With r²SCAN, we obtain for polar orthorhombic (Pca21) ZrO2 with Sc on 6.25% of the cation sites and H on 3.12% of the anion sites (stress-free, one quasi-random Zr30Sc2O62H2 cell, uniform polarization reversal with the polar and spacer layers swapping roles) (remark: the same calculation in r2SCAN+rVV10 missed its lab check; another path to the same state is lower; real films switch at far lower fields) an E_c,int from the path's maximum slope, forward direction of 15.2 MV/cm and a backward-switching intrinsic E_c, from the steepest gradient of the energy–polarization path of 10.9 MV/cm.

Calculations on polar orthorhombic Hf0.5Zr0.5O2 (space group 29) with cation-site Mg at 6.25% and compensating O vacancies on 3.12% of the O sublattice ((001) epitaxial film, biaxial strain of 0%, alloy modelled by one Hf15Zr15Mg2O62 SQS, spatially uniform switching via a tetragonal structure) with GGA-PBEsol (remark: the same calculation in r2SCAN+rVV10 missed its lab check; the tetragonal structure is distorted; real films switch at far lower fields) yield an E_c,int from the path's maximum slope, forward direction of 11.2 MV/cm and a backward-switching intrinsic E_c, from the steepest gradient of the energy–polarization path of 8.5 MV/cm.

With r2SCAN+rVV10, we obtain for polar orthorhombic (Pca21) ZrO2 with Se on 1.56% of the anion sites (stress-free, Zr32O63Se cell, uniform polarization reversal with oxygen crossing the cation planes, through Pbcm) (remark: this method missed its lab check; real films switch at far lower fields) an E_c,int from the path's maximum slope, forward direction of 11.9 MV/cm and a backward-switching intrinsic E_c, from the steepest gradient of the energy–polarization path of 11.9 MV/cm.

With r2SCAN+rVV10, we obtain for polar Pca2₁ ZrO2 with cation-site V and anion-site N fractions of 3.12% and 1.56% respectively (zero stress, one Zr31VO63N SQS supercell, coherent switching path through the t-phase) (remark: this method missed its lab check; real films switch at far lower fields) an E_c,int from the path's maximum slope, forward direction of 9.2 MV/cm and a backward-switching intrinsic E_c, from the steepest gradient of the energy–polarization path of 11.1 MV/cm.

With GGA-PBEsol, we obtain for polar orthorhombic (Pca21) HfO2 with Sc on 6.25% of the cation sites and compensating vacancies on 1.56% of the O sites ((001) film at +3% biaxial strain, one quasi-random Hf30Sc2O63 cell, uniform polarization reversal with oxygen crossing the cation planes, through Pbcm) (remark: the same calculation in r2SCAN+rVV10 missed its lab check; real films switch at far lower fields) an E_c,int from the path's maximum slope, forward direction of 17.2 MV/cm and a backward-switching intrinsic E_c, from the steepest gradient of the energy–polarization path of 17.0 MV/cm.

With r2SCAN+rVV10, we obtain for polar orthorhombic Hf0.75Zr0.25O2 (space group 29) with cation-site Sr at 6.25% and compensating O vacancies on 3.12% of the O sublattice (σ = 0, Hf23Zr7Sr2O62 SQS (one configuration), homogeneous P reversal through Pbcm, O anions traversing the metal planes) (remark: this method missed its lab check; real films switch at far lower fields) an E_c,int from the path's maximum slope, forward direction of 17.8 MV/cm and a backward-switching intrinsic E_c, from the steepest gradient of the energy–polarization path of 17.7 MV/cm.

With DFT-LDA, we obtain for wz-AlN:Be,Ti with 25% Be and 25% Ti as percentages of all cation sites (stress-free, single Al24Be12Ti12N48 special quasirandom structure, collective polarization reversal through the hexagonal-BN-like intermediate) (remark: the same calculation in r2SCAN+rVV10 missed its lab check; real films switch at far lower fields) an E_c,int from the path's maximum slope, forward direction of 8.4 MV/cm and a backward-switching intrinsic E_c, from the steepest gradient of the energy–polarization path of 6.7 MV/cm.

Calculations on polar orthorhombic Hf0.5Zr0.5O2 (space group 29) with cation-site Lu at 6.25% and compensating O vacancies on 1.56% of the O sublattice ((111) film, 0% biaxial strain, Hf15Zr15Lu2O63 SQS cell, homogeneous polarization switching with polar and spacer layers interchanged) with r²SCAN (remark: the same calculation in r2SCAN+rVV10 missed its lab check; real films switch at far lower fields) yield an E_c,int from the path's maximum slope, forward direction of 11.0 MV/cm and a backward-switching intrinsic E_c, from the steepest gradient of the energy–polarization path of 9.7 MV/cm.